{"compound": "Cd2AsI", "space_group": "I-42d", "method": "r2SCAN+rVV10", "mass per unit volume [g/cm3]": 5.32, "formation energy with respect to competing phases [meV atom⁻¹]": 21, "cohesion energy [eV/atom]": 2.14}
{"compound": "rhombohedral CsNiAsO₄", "space_group": "#148", "method": "r2SCAN+U", "mass per unit volume [g/cm3]": 4.75, "formation energy with respect to competing phases [meV atom⁻¹]": -29}
{"compound": "orthorhombic ScCu₃", "space_group": "#59", "method": "r2SCAN", "mass per unit volume [g/cm3]": 7.05, "formation energy with respect to competing phases [meV atom⁻¹]": 35, "cohesion energy [eV/atom]": 4.12, "total DOS at the Fermi energy [per eV per atom]": 0.42}
{"compound": "orthorhombic Rb₂SnO₂", "space_group": "#19", "method": "r2SCAN", "mass per unit volume [g/cm3]": 4.37, "formation energy with respect to competing phases [meV atom⁻¹]": -14, "cohesion energy [eV/atom]": 3.60}
{"compound": "tetragonal YRu₄Sn₆", "space_group": "#121", "method": "r2SCAN", "mass per unit volume [g/cm3]": 8.65, "formation energy with respect to competing phases [meV atom⁻¹]": -35, "cohesion energy [eV/atom]": 4.74, "total DOS at the Fermi energy [per eV per atom]": 0.64}
{"compound": "LaMg4Cu", "space_group": "P-62m", "method": "r2SCAN", "mass per unit volume [g/cm3]": 3.58, "formation energy with respect to competing phases [meV atom⁻¹]": 11, "cohesion energy [eV/atom]": 2.57, "total DOS at the Fermi energy [per eV per atom]": 0.63}
{"compound": "CdSiAsP", "space_group": "I212121", "method": "r2SCAN", "mass per unit volume [g/cm3]": 4.55, "formation energy with respect to competing phases [meV atom⁻¹]": 6, "cohesion energy [eV/atom]": 3.24}
{"compound": "SrLaFeSnO6", "space_group": "Pc", "method": "r2SCAN+U", "mass per unit volume [g/cm3]": 6.45, "formation energy with respect to competing phases [meV atom⁻¹]": 24}